DFT-PBEsol predicts that Ni_Cr in CrFeAs [P-62m, no. 189] (1 in every 9 substituted) (remark: not the ground state) has a substitution energy E_sub of 0.02 eV.